DFT results

At the anisotropic Eliashberg theory in r2SCAN level, ZrNb2SnH6 (No. 139) shows a superconducting temperature by anisotropic Eliashberg theory in r2SCAN of 5.2 K.

At the r2SCAN+rVV10 level, CsGaSb2 (No. 33) shows a volume of 37.5 Å³ per atom.

At the DFT (r2SCAN) level, ScTiN2 (No. 166) shows an energy of formation of -2.04 eV per atom.

According to r2SCAN+rVV10, CaCdSiS4 (No. 40) has a net moment of 0.00 μB per atom.

According to DFT (r2SCAN), Sc5Zr4TiCo5Ni5As10 (R3m) has a bulk modulus of 144 GPa.

At the DFT (r2SCAN) level, ordered Ta1.5Nb0.5MoCN2 (No. 156) shows a density of 11.75 g/cm³, an energy above competing phases of 69 meV/atom, a cohesive energy of 7.22 eV/atom and a states at Fermi level of 0.14 per eV per atom.

At the DFT (r2SCAN) level, an YIrH6(10-12) slab (No. 154) shows a surface energy of 0.43 J/m².

According to r2SCAN's bands fitted to HSE06's (with spin-orbit coupling), PdBr2 (No. 14) has a band gap of the bands used, in HSE06 with spin-orbit coupling of 2.26 eV.

At the DFT (r2SCAN) level, the (010) surface of Cu8Al2Si (C2/m) shows a surface energy of 1.63 J/m².

At the DFT-LDA level, Ni3InGe2 (P6/mmm) (compare: mixture) shows a volume in LDA of 14.13 Å³ per atom and a formation energy in LDA of -0.350 eV per atom.

At the r2SCAN+rVV10 level, an ordered MgTe0.5S0.5(010) slab (No. 33) shows a surface energy of 0.56 J/m².

At the r2SCAN+U level, a NaAg3Bi2Ni4V6O24(1-30) slab (No. 2) shows a surface energy of 0.60 J/m².